Simulation summary

Q: What does GGA-PBEsol give for Ag diffusion along the Σ5 (210)[001] symmetric tilt grain boundary in fcc Ir (remark: the same calculation in r2SCAN missed its lab check)?
A: The relative energy of substitutional Ag, referenced to the most stable Ag state there is 0.00 eV, the ΔE(Ag_Ir–V_Ir) vs. the lowest-energy Ag configuration there is 1.21 eV and the ΔE of the Ag interstitial or interstitialcy vs. the most stable Ag configuration there is 1.86 eV.